Relaxed structures from a DFT study of O2 adsorbed on α-cristobalite SiO2(101) with 4.9 OCH3 per nm²

They can include metastable forms and reference structures, such as a clean host or a free molecule. Learned potentials proposed many of the starting structures, and made any amorphous part.

A slab (C8H32O66Si32, net moment 2 μB), relaxed in r2SCAN+rVV10 with the first 40 atoms held:
138
Lattice="12.8567 0 0 -2.0524 12.6918 0 0 0 27" pbc="T T F"
H 7.08 2.814 5
H 3.353 5.987 5
H -0.375 9.16 5
H 8.755 12.333 5
H 1.73 0.184 5.474
H 10.859 3.357 5.474
H 7.132 6.53 5.474
H 3.405 9.703 5.474
O 5.86 1.102 6.332
O 2.133 4.275 6.332
O 11.262 7.448 6.332
O 7.535 10.621 6.332
Si 6.589 2.542 6.355
Si 2.862 5.715 6.355
Si -0.866 8.888 6.355
Si 8.264 12.061 6.355
Si 2.254 0.294 6.843
O 9.267 0.518 6.773
Si 11.383 3.467 6.843
O 5.539 3.691 6.773
Si 7.656 6.64 6.843
O 1.812 6.864 6.773
Si 3.929 9.813 6.843
O 10.941 10.037 6.773
O 0 2.816 6.898
O 9.129 5.989 6.898
O 5.402 9.162 6.898
O 1.675 12.335 6.898
Si 5.232 0.017 7.345
O 2.383 1.84 7.29
Si 1.505 3.19 7.345
O 11.512 5.013 7.29
Si 10.634 6.363 7.345
O 7.785 8.186 7.29
Si 6.907 9.536 7.345
O 4.058 11.358 7.29
O 7.806 2.577 7.414
O 4.078 5.75 7.414
O 0.351 8.923 7.414
O 9.48 12.096 7.414
Si 9.106 1.718 7.849
Si 5.374 4.893 7.841
Si 1.649 8.064 7.843
Si 10.778 11.236 7.842
O 10.406 2.677 7.865
O 6.681 5.844 7.867
O 2.952 9.02 7.865
O -0.776 12.192 7.865
O 5.263 0.653 8.831
O 1.534 3.827 8.831
O 10.663 6.99 8.835
O 6.942 10.176 8.829
O 8.934 1.127 9.341
O 5.149 4.303 9.324
O 1.452 7.459 9.324
O 10.581 10.612 9.316
Si 4.696 0.382 10.317
O 0.203 2.149 10.315
Si 0.975 3.569 10.322
Si 10.128 6.735 10.335
O 5.64 8.461 10.289
Si 6.383 9.897 10.316
O 1.87 11.655 10.295
O 9.404 5.291 10.365
O 3.672 1.552 10.738
O -0.042 4.746 10.745
O 9.084 7.893 10.745
O 5.34 11.051 10.739
Si 9.524 1.284 10.841
O 7.253 3.783 10.832
Si 5.783 4.45 10.799
Si 2.083 7.627 10.802
Si -1.654 10.784 10.798
O 3.55 6.959 10.874
O -0.188 10.114 10.893
O 10.999 0.64 10.962
O 5.937 5.998 11.243
O 2.229 9.187 11.197
O -1.503 12.347 11.166
Si 12.534 1.006 11.325
O 9.629 2.836 11.277
Si 8.742 4.184 11.328
Si 5.059 7.355 11.307
Si 1.324 10.521 11.303
O 5.907 0.404 11.385
O 2.195 3.602 11.382
O 11.35 6.806 11.388
O 7.595 9.938 11.383
O 8.526 0.499 11.838
Si 3.49 2.747 11.817
O 4.815 3.684 11.84
Si -0.216 5.942 11.826
O 1.109 6.876 11.845
Si 8.898 9.093 11.819
O 10.213 10.042 11.836
Si 5.157 12.248 11.817
O -0.132 1.565 12.832
O 8.697 4.802 12.826
O 5.128 7.99 12.795
O 1.419 11.119 12.807
O 3.217 2.214 13.318
O -0.489 5.414 13.326
O 8.623 8.557 13.318
O 4.882 11.714 13.317
H 1.165 0.224 13.749
H 4.384 0.537 13.717
H 0.627 3.71 13.742
H 6.84 4.565 13.723
H 6.119 10.096 13.748
H 7.905 3.144 13.825
C 7.877 4.238 13.843
H 9.731 6.85 13.759
C 0.227 0.75 13.943
H 2.656 9.829 13.865
H 4.817 6.295 13.977
C 5.365 7.242 13.981
H 10.577 8.392 14.036
C 1.682 10.316 13.954
C 4.205 1.544 14.098
H 5.148 2.098 14.098
C 0.495 4.732 14.102
H 1.456 5.254 14.063
H 6.434 7.044 14.087
C 9.612 7.881 14.097
H 0.906 9.557 14.09
C 5.889 11.096 14.118
H 6.804 11.695 14.126
H 12.297 0.024 14.166
O 10.134 1.9 14.359
O 10.693 2.945 14.584
H 0.36 1.407 14.803
H 8.252 4.582 14.807
H 5.026 7.84 14.828
H 1.691 10.975 14.822
H 3.83 1.484 15.121
H 0.143 4.71 15.133
H 9.274 7.887 15.133
H 5.502 11.027 15.135

A slab (C8H32O66Si32, net moment 2 μB), relaxed in r2SCAN+rVV10 with the first 40 atoms held:
138
Lattice="12.8567 0 0 -2.0524 12.6918 0 0 0 27" pbc="T T F"
H 7.08 2.814 5
H 3.353 5.987 5
H -0.375 9.16 5
H 8.755 12.333 5
H 1.73 0.184 5.474
H 10.859 3.357 5.474
H 7.132 6.53 5.474
H 3.405 9.703 5.474
O 5.86 1.102 6.332
O 2.133 4.275 6.332
O 11.262 7.448 6.332
O 7.535 10.621 6.332
Si 6.589 2.542 6.355
Si 2.862 5.715 6.355
Si -0.866 8.888 6.355
Si 8.264 12.061 6.355
Si 2.254 0.294 6.843
O 9.267 0.518 6.773
Si 11.383 3.467 6.843
O 5.539 3.691 6.773
Si 7.656 6.64 6.843
O 1.812 6.864 6.773
Si 3.929 9.813 6.843
O 10.941 10.037 6.773
O 0 2.816 6.898
O 9.129 5.989 6.898
O 5.402 9.162 6.898
O 1.675 12.335 6.898
Si 5.232 0.017 7.345
O 2.383 1.84 7.29
Si 1.505 3.19 7.345
O 11.512 5.013 7.29
Si 10.634 6.363 7.345
O 7.785 8.186 7.29
Si 6.907 9.536 7.345
O 4.058 11.358 7.29
O 7.806 2.577 7.414
O 4.078 5.75 7.414
O 0.351 8.923 7.414
O 9.48 12.096 7.414
Si 9.103 1.718 7.842
Si 5.377 4.891 7.844
Si 1.65 8.064 7.845
Si 10.779 11.237 7.847
O 10.407 2.673 7.866
O 6.679 5.847 7.865
O 2.952 9.021 7.865
O -0.775 12.194 7.865
O 5.258 0.653 8.831
O 1.536 3.826 8.831
O 10.662 7 8.83
O 6.938 10.173 8.83
O 8.893 1.113 9.322
O 5.182 4.288 9.326
O 1.462 7.458 9.328
O 10.588 10.643 9.335
Si 4.693 0.404 10.321
O 0.223 2.144 10.326
Si 0.978 3.574 10.323
O 9.333 5.319 10.317
Si 10.099 6.742 10.319
O 5.597 8.498 10.311
Si 6.368 9.917 10.318
O 1.868 11.676 10.322
O 3.677 1.584 10.734
O -0.053 4.744 10.731
O 9.072 7.915 10.732
O 5.346 11.094 10.726
Si 9.516 1.28 10.802
Si 5.799 4.461 10.81
Si 2.07 7.633 10.816
Si -1.666 10.81 10.827
O 10.981 0.609 10.876
O 7.264 3.791 10.902
O 3.537 6.971 10.926
O -0.197 10.15 10.928
O 9.67 2.839 11.198
O 5.949 6.023 11.199
O 2.21 9.195 11.202
O -1.533 12.367 11.239
Si 12.486 1.021 11.314
Si 8.779 4.181 11.316
Si 5.057 7.364 11.323
Si 1.323 10.54 11.328
O 5.911 0.44 11.383
O 2.19 3.622 11.389
O 11.313 6.781 11.384
O 7.58 9.954 11.386
O 8.531 0.534 11.842
Si 3.492 2.772 11.822
O 4.809 3.719 11.845
Si -0.24 5.935 11.815
O 1.074 6.884 11.842
Si 8.881 9.104 11.816
O 10.197 10.05 11.849
Si 5.159 12.282 11.812
O 12.527 1.643 12.81
O 8.879 4.76 12.827
O 5.181 7.956 12.826
O 1.444 11.124 12.833
O 3.221 2.233 13.318
O -0.52 5.391 13.31
O 8.595 8.552 13.309
O 4.884 11.738 13.308
H 9.793 6.881 13.648
H 4.39 0.56 13.724
H 0.632 3.713 13.746
H 6.116 10.116 13.743
H 10.156 3.481 13.849
H 6.398 6.579 13.8
H 11.239 0.454 13.936
H 2.662 9.791 13.862
H 0.108 0.02 14.035
C 12.259 0.852 13.961
C 9.178 3.955 13.962
C 5.496 7.172 13.972
C 1.712 10.319 13.976
C 4.211 1.568 14.102
H 5.152 2.125 14.098
H 8.415 3.184 14.111
C 0.467 4.731 14.103
H 1.415 5.276 14.081
C 9.571 7.856 14.084
H 0.91 9.592 14.141
C 5.891 11.121 14.106
H 6.809 11.716 14.101
H 4.667 6.507 14.229
H 10.495 8.437 14.16
H 12.369 1.49 14.838
H 9.198 4.608 14.834
H 5.677 7.856 14.801
H 1.774 10.982 14.839
H 3.836 1.511 15.124
H 0.099 4.704 15.129
H 9.156 7.717 15.083
H 5.514 11.062 15.128
O 9.1 10.776 15.464
O 8.249 10.164 16.059

A slab (C8H32O66Si32, net moment 2 μB), relaxed in r2SCAN+rVV10 with the first 40 atoms held:
138
Lattice="12.8567 0 0 -2.0524 12.6918 0 0 0 27" pbc="T T F"
H 7.08 2.814 5
H 3.353 5.987 5
H -0.375 9.16 5
H 8.755 12.333 5
H 1.73 0.184 5.474
H 10.859 3.357 5.474
H 7.132 6.53 5.474
H 3.405 9.703 5.474
O 5.86 1.102 6.332
O 2.133 4.275 6.332
O 11.262 7.448 6.332
O 7.535 10.621 6.332
Si 6.589 2.542 6.355
Si 2.862 5.715 6.355
Si -0.866 8.888 6.355
Si 8.264 12.061 6.355
Si 2.254 0.294 6.843
O 9.267 0.518 6.773
Si 11.383 3.467 6.843
O 5.539 3.691 6.773
Si 7.656 6.64 6.843
O 1.812 6.864 6.773
Si 3.929 9.813 6.843
O 10.941 10.037 6.773
O 0 2.816 6.898
O 9.129 5.989 6.898
O 5.402 9.162 6.898
O 1.675 12.335 6.898
Si 5.232 0.017 7.345
O 2.383 1.84 7.29
Si 1.505 3.19 7.345
O 11.512 5.013 7.29
Si 10.634 6.363 7.345
O 7.785 8.186 7.29
Si 6.907 9.536 7.345
O 4.058 11.358 7.29
O 7.806 2.577 7.414
O 4.078 5.75 7.414
O 0.351 8.923 7.414
O 9.48 12.096 7.414
Si 9.102 1.718 7.843
Si 5.376 4.891 7.842
Si 1.649 8.064 7.843
Si 10.779 11.237 7.847
O 10.408 2.672 7.867
O 6.679 5.847 7.866
O 2.952 9.02 7.865
O -0.775 12.194 7.865
O 5.264 0.651 8.832
O 1.536 3.821 8.833
O 10.67 7.006 8.828
O 6.937 10.17 8.832
O 8.888 1.12 9.326
O 5.176 4.281 9.321
O 1.452 7.454 9.323
O 10.593 10.641 9.334
Si 4.706 0.397 10.324
O 0.247 2.13 10.34
Si 0.99 3.565 10.329
O 9.36 5.302 10.289
Si 10.111 6.734 10.315
O 5.601 8.492 10.318
Si 6.376 9.91 10.321
O 1.887 11.667 10.324
O 3.686 1.574 10.739
O -0.046 4.729 10.743
O 9.072 7.893 10.736
O 5.355 11.085 10.737
Si 9.517 1.28 10.804
Si 5.805 4.452 10.799
Si 2.071 7.621 10.807
Si -1.658 10.8 10.826
O 10.984 0.609 10.86
O 7.271 3.782 10.877
O 3.538 6.952 10.894
O -0.185 10.149 10.923
O 9.667 2.834 11.219
O 5.955 6.013 11.186
O 2.22 9.182 11.196
Si 12.485 1.012 11.318
Si 8.783 4.185 11.295
Si 5.052 7.347 11.31
Si 1.336 10.53 11.326
O -1.538 12.355 11.25
O 5.925 0.438 11.386
O 2.208 3.618 11.39
O 11.322 6.772 11.383
O 7.592 9.94 11.384
O 8.543 0.524 11.849
Si 3.506 2.765 11.824
O 4.826 3.708 11.843
Si -0.234 5.925 11.821
O 1.082 6.873 11.84
Si 8.89 9.087 11.817
O 10.21 10.026 11.841
Si 5.168 12.276 11.82
O 12.497 1.63 12.815
O 8.865 4.816 12.786
O 5.145 7.915 12.824
O 1.462 11.107 12.833
O 3.243 2.231 13.324
O -0.51 5.393 13.32
O 8.609 8.547 13.314
O 4.893 11.729 13.316
H 4.4 0.554 13.746
H 0.606 3.688 13.745
H 9.795 6.885 13.721
H 5.96 9.979 13.671
H 11.014 0.571 13.823
H 2.678 9.757 13.841
C 12.057 0.883 13.942
H 6.396 6.618 13.857
H 5.195 2.118 14.049
H 9.583 3.255 13.954
C 8.803 4.022 13.961
C 5.417 7.094 13.956
C 1.74 10.301 13.973
H 6.84 11.482 14.03
C 4.246 1.576 14.099
H 7.825 3.538 14.056
C 0.474 4.711 14.1
H 1.435 5.231 14.06
H 4.649 6.325 14.078
C 9.6 7.889 14.102
H 10.535 8.457 14.109
C 5.862 10.992 14.062
H 10.628 12.689 14.09
H 0.93 9.589 14.156
H 12.135 1.525 14.82
H 8.96 4.678 14.818
H 5.421 7.736 14.836
H 1.831 10.965 14.832
H 3.902 1.556 15.133
H 0.122 4.697 15.131
H 9.218 7.824 15.121
H 5.52 10.954 15.097
O 8.677 1.116 15.544
O 7.477 1.221 15.481

A slab (C8H32O66Si32, net moment 2 μB), relaxed in r2SCAN+rVV10 with the first 40 atoms held:
138
Lattice="12.8567 0 0 -2.0524 12.6918 0 0 0 27" pbc="T T F"
H 7.08 2.814 5
H 3.353 5.987 5
H -0.375 9.16 5
H 8.755 12.333 5
H 1.73 0.184 5.474
H 10.859 3.357 5.474
H 7.132 6.53 5.474
H 3.405 9.703 5.474
O 5.86 1.102 6.332
O 2.133 4.275 6.332
O 11.262 7.448 6.332
O 7.535 10.621 6.332
Si 6.589 2.542 6.355
Si 2.862 5.715 6.355
Si -0.866 8.888 6.355
Si 8.264 12.061 6.355
Si 2.254 0.294 6.843
O 9.267 0.518 6.773
Si 11.383 3.467 6.843
O 5.539 3.691 6.773
Si 7.656 6.64 6.843
O 1.812 6.864 6.773
Si 3.929 9.813 6.843
O 10.941 10.037 6.773
O 0 2.816 6.898
O 9.129 5.989 6.898
O 5.402 9.162 6.898
O 1.675 12.335 6.898
Si 5.232 0.017 7.345
O 2.383 1.84 7.29
Si 1.505 3.19 7.345
O 11.512 5.013 7.29
Si 10.634 6.363 7.345
O 7.785 8.186 7.29
Si 6.907 9.536 7.345
O 4.058 11.358 7.29
O 7.806 2.577 7.414
O 4.078 5.75 7.414
O 0.351 8.923 7.414
O 9.48 12.096 7.414
Si 9.104 1.717 7.842
Si 5.378 4.892 7.848
Si 1.649 8.064 7.841
Si 10.779 11.237 7.844
O 10.406 2.674 7.866
O 6.68 5.849 7.864
O 2.952 9.02 7.865
O -0.775 12.193 7.865
O 5.256 0.65 8.833
O 1.531 3.829 8.83
O 10.659 6.992 8.834
O 6.939 10.181 8.827
O 8.906 1.099 9.318
O 5.202 4.304 9.34
O 1.446 7.454 9.32
O 10.585 10.636 9.329
Si 4.691 0.407 10.325
O 0.191 2.161 10.319
Si 0.963 3.581 10.319
Si 10.098 6.753 10.327
O 5.603 8.5 10.292
Si 6.367 9.925 10.312
O 1.859 11.684 10.336
O 9.323 5.337 10.353
O 3.675 1.59 10.731
O -0.059 4.76 10.727
O 9.08 7.937 10.728
O 5.342 11.098 10.725
Si 9.524 1.277 10.8
Si 5.797 4.479 10.835
Si 2.068 7.633 10.799
Si -1.661 10.811 10.815
O 10.99 0.609 10.9
O 3.534 6.965 10.885
O -0.198 10.138 10.916
O 7.263 3.817 10.959
O 9.677 2.841 11.169
O 5.935 6.039 11.24
O 2.219 9.196 11.178
O -1.507 12.373 11.204
Si 12.501 1.018 11.316
Si 8.792 4.181 11.346
Si 5.04 7.383 11.31
Si 1.32 10.529 11.323
O 5.908 0.442 11.387
O 2.176 3.625 11.384
O 11.317 6.8 11.388
O 7.576 9.963 11.384
O 8.529 0.541 11.837
Si 3.478 2.778 11.817
O 4.79 3.727 11.849
Si -0.237 5.95 11.813
O 1.081 6.893 11.84
Si 8.883 9.123 11.814
O 10.195 10.075 11.847
Si 5.16 12.287 11.813
O 12.59 1.608 12.823
O 5.104 8.023 12.797
O 1.426 11.078 12.844
O 8.942 4.699 12.874
O 3.188 2.232 13.31
O -0.508 5.408 13.31
O 8.599 8.572 13.307
O 4.888 11.743 13.309
H 4.17 0.45 13.727
H 10.475 3.545 13.682
H 0.661 3.732 13.713
H 9.741 6.879 13.709
H 6.108 10.109 13.729
H 2.737 9.786 13.809
H 0.961 0.312 13.886
C 9.47 3.893 13.927
C -0.012 0.803 13.97
H 5.142 1.917 13.982
H 4.724 6.378 14.026
H 6.41 6.957 13.998
C 5.363 7.265 13.973
C 1.761 10.256 13.958
H 12.066 0.045 14.099
C 4.141 1.486 14.068
H 8.823 3.031 14.12
C 0.479 4.739 14.094
H 1.42 5.296 14.096
C 9.576 7.888 14.091
H 10.526 8.431 14.093
H 1.005 9.481 14.115
C 5.887 11.108 14.107
H 6.809 11.698 14.12
O 6.316 4.16 14.539
H -0.006 1.46 14.84
H 9.515 4.512 14.823
H 5.156 7.902 14.833
H 1.804 10.896 14.839
H 3.83 1.52 15.113
H 0.101 4.678 15.115
H 9.197 7.831 15.111
H 5.498 11.035 15.123
O 6.713 4.683 15.55

A slab (C8H32O66Si32), relaxed in r2SCAN+rVV10 with the first 40 atoms held:
138
Lattice="12.8567 0 0 -2.0524 12.6918 0 0 0 27" pbc="T T F"
H 7.08 2.814 5
H 3.353 5.987 5
H -0.375 9.16 5
H 8.755 12.333 5
H 1.73 0.184 5.474
H 10.859 3.357 5.474
H 7.132 6.53 5.474
H 3.405 9.703 5.474
O 5.86 1.102 6.332
O 2.133 4.275 6.332
O 11.262 7.448 6.332
O 7.535 10.621 6.332
Si 6.589 2.542 6.355
Si 2.862 5.715 6.355
Si -0.866 8.888 6.355
Si 8.264 12.061 6.355
Si 2.254 0.294 6.843
O 9.267 0.518 6.773
Si 11.383 3.467 6.843
O 5.539 3.691 6.773
Si 7.656 6.64 6.843
O 1.812 6.864 6.773
Si 3.929 9.813 6.843
O 10.941 10.037 6.773
O 0 2.816 6.898
O 9.129 5.989 6.898
O 5.402 9.162 6.898
O 1.675 12.335 6.898
Si 5.232 0.017 7.345
O 2.383 1.84 7.29
Si 1.505 3.19 7.345
O 11.512 5.013 7.29
Si 10.634 6.363 7.345
O 7.785 8.186 7.29
Si 6.907 9.536 7.345
O 4.058 11.358 7.29
O 7.806 2.577 7.414
O 4.078 5.75 7.414
O 0.351 8.923 7.414
O 9.48 12.096 7.414
Si 9.104 1.718 7.844
Si 5.378 4.891 7.846
Si 1.647 8.065 7.84
Si 10.778 11.236 7.844
O 10.407 2.674 7.865
O 6.679 5.849 7.865
O 2.954 9.015 7.867
O -0.776 12.194 7.865
O 5.271 0.662 8.825
O 1.533 3.819 8.834
O 10.669 7.005 8.828
O 6.941 10.171 8.831
O 8.907 1.113 9.326
O 5.195 4.297 9.335
O 1.424 7.468 9.324
O 10.589 10.622 9.324
Si 4.71 0.392 10.314
Si 0.995 3.57 10.335
O 9.398 5.318 10.348
Si 10.14 6.752 10.33
O 5.667 8.474 10.338
Si 6.401 9.912 10.328
O 1.901 11.656 10.287
O 0.211 2.159 10.357
O 3.676 1.553 10.734
O 5.361 11.069 10.747
Si 9.535 1.271 10.807
Si 5.817 4.446 10.821
O -0.014 4.757 10.755
O 3.553 6.972 10.812
Si 2.088 7.642 10.781
O 9.105 7.912 10.754
Si -1.637 10.796 10.802
O 11.003 0.603 10.876
O 7.299 3.813 10.895
O -0.17 10.129 10.887
O 9.69 2.829 11.21
O 2.233 9.192 11.204
O -1.489 12.359 11.18
Si 12.51 0.994 11.321
Si 8.815 4.181 11.332
O 5.934 6.002 11.251
Si 5.047 7.347 11.305
Si 1.341 10.539 11.305
O 5.928 0.427 11.374
O 2.223 3.611 11.382
O 11.381 6.826 11.366
O 7.624 9.967 11.382
O 8.547 0.52 11.839
Si 3.511 2.745 11.822
O 4.848 3.66 11.842
Si -0.203 5.952 11.828
Si 8.918 9.114 11.826
O 10.238 10.055 11.848
Si 5.173 12.272 11.819
O 1.143 6.88 11.863
O 8.912 4.754 12.843
O 5.058 7.954 12.817
O 1.435 11.154 12.797
O 12.572 1.522 12.851
O 3.22 2.2 13.312
O -0.497 5.442 13.327
O 8.634 8.583 13.325
O 4.888 11.742 13.317
H 2.19 7.071 13.537
H 4.462 0.584 13.739
H 0.291 3.564 13.73
H 9.795 6.898 13.712
H 6.08 10.086 13.731
H 10.081 3.345 13.832
H 1.104 0.375 13.884
H 2.601 9.833 13.903
C 0.061 0.691 13.957
C 9.186 3.953 13.988
H 1.427 4.912 13.973
O 3.87 6.339 14.03
H 5.827 6.426 13.979
C 5.005 7.15 13.968
C 1.656 10.373 13.97
H 10.22 12.501 14.005
C 4.208 1.572 14.127
C 0.387 4.595 14.072
C 9.62 7.902 14.102
H 10.564 8.455 14.108
H 0.842 9.657 14.124
C 5.87 11.085 14.117
H 6.799 11.661 14.146
H 5.114 2.182 14.18
H 8.339 3.299 14.216
O 2.739 7.212 14.33
H 9.355 4.625 14.828
H 5.047 7.819 14.83
H 1.689 11.055 14.819
H -0.073 1.279 14.865
H 3.791 1.472 15.13
H 0.099 4.667 15.12
H 9.243 7.834 15.122
H 5.469 11.005 15.127

A slab (C8H32O66Si32, net moment 2 μB), relaxed in r2SCAN+rVV10 with the first 40 atoms held:
138
Lattice="12.8567 0 0 -2.0524 12.6918 0 0 0 27" pbc="T T F"
H 7.08 2.814 5
H 3.353 5.987 5
H -0.375 9.16 5
H 8.755 12.333 5
H 1.73 0.184 5.474
H 10.859 3.357 5.474
H 7.132 6.53 5.474
H 3.405 9.703 5.474
O 5.86 1.102 6.332
O 2.133 4.275 6.332
O 11.262 7.448 6.332
O 7.535 10.621 6.332
Si 6.589 2.542 6.355
Si 2.862 5.715 6.355
Si -0.866 8.888 6.355
Si 8.264 12.061 6.355
Si 2.254 0.294 6.843
O 9.267 0.518 6.773
Si 11.383 3.467 6.843
O 5.539 3.691 6.773
Si 7.656 6.64 6.843
O 1.812 6.864 6.773
Si 3.929 9.813 6.843
O 10.941 10.037 6.773
O 0 2.816 6.898
O 9.129 5.989 6.898
O 5.402 9.162 6.898
O 1.675 12.335 6.898
Si 5.232 0.017 7.345
O 2.383 1.84 7.29
Si 1.505 3.19 7.345
O 11.512 5.013 7.29
Si 10.634 6.363 7.345
O 7.785 8.186 7.29
Si 6.907 9.536 7.345
O 4.058 11.358 7.29
O 7.806 2.577 7.414
O 4.078 5.75 7.414
O 0.351 8.923 7.414
O 9.48 12.096 7.414
Si 9.104 1.718 7.845
Si 5.376 4.89 7.842
Si 1.651 8.065 7.847
Si 10.778 11.237 7.842
O 10.407 2.674 7.865
O 6.679 5.847 7.865
O 2.953 9.022 7.864
O -0.776 12.193 7.865
O 5.264 0.662 8.827
O 1.529 3.823 8.832
O 10.661 7.001 8.83
O 6.932 10.164 8.834
O 8.911 1.118 9.329
O 5.178 4.274 9.319
O 1.473 7.478 9.339
O 10.575 10.627 9.32
Si 4.691 0.405 10.312
O 0.184 2.164 10.335
Si 0.963 3.58 10.323
O 9.319 5.333 10.315
Si 10.091 6.753 10.318
Si 6.37 9.925 10.327
O 1.875 11.672 10.291
O 5.595 8.508 10.352
O 3.665 1.578 10.725
O -0.053 4.763 10.729
O 9.069 7.932 10.726
O 5.352 11.109 10.727
Si 9.52 1.293 10.816
Si 5.794 4.451 10.802
Si 2.068 7.652 10.835
Si -1.66 10.805 10.8
O 10.983 0.621 10.918
O 7.26 3.783 10.902
O -0.194 10.138 10.887
O 3.534 6.989 10.957
O 9.672 2.855 11.206
O 5.946 6.014 11.174
O 2.207 9.212 11.241
O -1.51 12.368 11.178
Si 12.501 1.011 11.323
Si 8.772 4.193 11.315
Si 5.061 7.355 11.346
Si 1.312 10.556 11.31
O 5.9 0.443 11.383
O 2.179 3.615 11.386
O 11.302 6.793 11.386
O 7.588 9.971 11.389
O 8.519 0.555 11.847
Si 3.483 2.767 11.813
O 4.8 3.713 11.838
Si -0.25 5.949 11.817
O 1.06 6.9 11.847
Si 8.891 9.122 11.813
O 10.209 10.065 11.84
Si 5.155 12.294 11.814
O -0.247 1.56 12.844
O 8.864 4.789 12.819
O 1.377 11.199 12.796
O 5.207 7.877 12.874
O 3.21 2.223 13.309
O -0.532 5.4 13.309
O 8.62 8.578 13.31
O 4.872 11.744 13.307
H 4.432 0.591 13.73
H 0.45 3.621 13.738
H 6.722 6.714 13.701
H 9.791 6.907 13.723
H 6.011 10.052 13.719
H 1.062 0.263 13.807
H 10.051 3.467 13.896
H 1.433 5.086 13.948
C 5.716 7.069 13.934
C 0.088 0.735 13.957
C 9.091 3.983 13.971
H 0.967 9.571 14.036
H 2.665 10.117 14.002
C 1.624 10.444 13.976
C 4.209 1.59 14.107
H 5.13 2.181 14.121
H 8.293 3.246 14.101
C 0.433 4.662 14.062
H 5.062 6.212 14.119
C 9.61 7.916 14.097
H 10.552 8.473 14.091
C 5.853 11.065 14.091
H 6.804 11.604 14.081
H 10.134 12.655 14.114
O 2.556 7.34 14.546
H 0.133 1.375 14.838
H 9.109 4.644 14.838
H 5.754 7.688 14.83
H 1.43 11.092 14.832
H 3.82 1.517 15.123
H 0.143 4.716 15.112
H 9.235 7.864 15.119
H 5.48 11.021 15.115
O 2.954 7.816 15.581

A slab (C8H32O64Si32), relaxed in r2SCAN+rVV10 with the first 40 atoms held:
136
Lattice="12.8567 0 0 -2.0524 12.6918 0 0 0 27" pbc="T T F"
H 7.08 2.814 5
H 3.353 5.987 5
H -0.375 9.16 5
H 8.755 12.333 5
H 1.73 0.184 5.474
H 10.859 3.357 5.474
H 7.132 6.53 5.474
H 3.405 9.703 5.474
O 5.86 1.102 6.332
O 2.133 4.275 6.332
O 11.262 7.448 6.332
O 7.535 10.621 6.332
Si 6.589 2.542 6.355
Si 2.862 5.715 6.355
Si -0.866 8.888 6.355
Si 8.264 12.061 6.355
Si 2.254 0.294 6.843
O 9.267 0.518 6.773
Si 11.383 3.467 6.843
O 5.539 3.691 6.773
Si 7.656 6.64 6.843
O 1.812 6.864 6.773
Si 3.929 9.813 6.843
O 10.941 10.037 6.773
O 0 2.816 6.898
O 9.129 5.989 6.898
O 5.402 9.162 6.898
O 1.675 12.335 6.898
Si 5.232 0.017 7.345
O 2.383 1.84 7.29
Si 1.505 3.19 7.345
O 11.512 5.013 7.29
Si 10.634 6.363 7.345
O 7.785 8.186 7.29
Si 6.907 9.536 7.345
O 4.058 11.358 7.29
O 7.806 2.577 7.414
O 4.078 5.75 7.414
O 0.351 8.923 7.414
O 9.48 12.096 7.414
Si 9.104 1.718 7.844
Si 5.377 4.891 7.844
Si 1.65 8.064 7.844
Si 10.779 11.237 7.844
O 10.407 2.675 7.865
O 6.679 5.848 7.865
O 2.952 9.021 7.865
O -0.775 12.193 7.865
O 5.26 0.653 8.83
O 1.532 3.826 8.831
O 10.662 7 8.831
O 6.934 10.172 8.831
O 8.911 1.115 9.328
O 5.183 4.288 9.327
O 1.457 7.462 9.328
O 10.584 10.634 9.327
Si 4.69 0.406 10.319
O 0.189 2.16 10.32
Si 0.963 3.579 10.319
O 9.318 5.333 10.319
Si 10.092 6.752 10.319
O 5.59 8.507 10.321
Si 6.365 9.925 10.319
O 1.864 11.68 10.32
O 3.671 1.587 10.724
O -0.057 4.76 10.725
O 9.072 7.933 10.725
O 5.346 11.106 10.725
Si 9.519 1.292 10.814
Si 5.792 4.464 10.813
Si 2.065 7.638 10.815
Si -1.663 10.81 10.813
O 10.985 0.624 10.919
O 7.257 3.796 10.918
O 3.53 6.971 10.921
O -0.198 10.142 10.916
O 9.668 2.854 11.201
O 5.941 6.026 11.199
O 2.212 9.2 11.203
O -1.514 12.372 11.2
Si 12.502 1.021 11.323
Si 8.774 4.194 11.322
Si 5.048 7.367 11.324
Si 1.318 10.541 11.322
O 5.902 0.445 11.387
O 2.175 3.617 11.387
O 11.304 6.79 11.387
O 7.577 9.963 11.387
O 8.521 0.55 11.844
Si 3.481 2.772 11.814
O 4.794 3.723 11.844
Si -0.247 5.945 11.814
O 1.066 6.896 11.844
Si 8.883 9.118 11.814
O 10.196 10.068 11.844
Si 5.155 12.292 11.814
O -0.245 1.605 12.83
O 8.883 4.779 12.83
O 5.159 7.949 12.832
O 1.423 11.127 12.829
O 3.205 2.223 13.308
O -0.522 5.396 13.308
O 8.607 8.569 13.308
O 4.878 11.743 13.308
H 4.379 0.556 13.725
H 0.654 3.731 13.723
H 9.783 6.903 13.723
H 6.054 10.076 13.722
H 6.426 6.65 13.845
H 1.005 0.297 13.853
H 10.131 3.474 13.858
H 2.651 9.815 13.871
C 0.041 0.799 13.969
C 9.165 3.973 13.969
C 5.46 7.144 13.968
C 1.687 10.319 13.971
H 12.115 0.051 14.127
C 4.198 1.566 14.095
H 5.138 2.125 14.086
H 8.384 3.221 14.122
C 0.47 4.739 14.096
H 1.409 5.301 14.089
H 4.684 6.389 14.13
C 9.599 7.912 14.096
H 10.538 8.473 14.091
H 0.9 9.572 14.115
C 5.869 11.084 14.096
H 6.808 11.645 14.093
H 0.084 1.457 14.837
H 9.201 4.63 14.838
H 5.503 7.801 14.836
H 1.717 10.976 14.841
H 3.825 1.517 15.119
H 0.095 4.687 15.118
H 9.223 7.858 15.118
H 5.492 11.029 15.118
